Simulation summary

r2SCAN gives tetragonal Sr₂Rh₃IrGa₄ (space group P4̄m2, No. 115) a C11 of 163 GPa, a C12 of 67.3 GPa, a C13 of 90.9 GPa, a C33 of 144 GPa, a C44 of 37.8 GPa and a C66 of 35.4 GPa.

r2SCAN gives hexagonal Sc₅Au₃ (space group P6₃/mcm, No. 193) a Sc 3d orbital occupancy per atom of 1.9, a mean energy of the filled scandium 3d states measured from the Fermi level of -1.64 eV, an Au 5d orbital occupancy per atom of 9.5 and a mean energy of the filled gold 5d states measured from the Fermi level of -5.31 eV.

r2SCAN predicts that hexagonal La₃PdPt₂In₃ (space group P6̄2m, No. 189) has a mean atomic volume of 24.1 Å3/atom.

r2SCAN+rVV10 predicts that inverse perovskite Ba₃PbO has an interband contribution to ε_2 at 0.5 eV of 14, an interband contribution to ε_2 at 0.75 eV of 14, an interband contribution to ε_2 at 1 eV of 12, an interband contribution to ε_2 at 1.25 eV of 11, an interband contribution to ε_2 at 1.5 eV of 11 and an interband contribution to ε_2 at 2 eV of 13.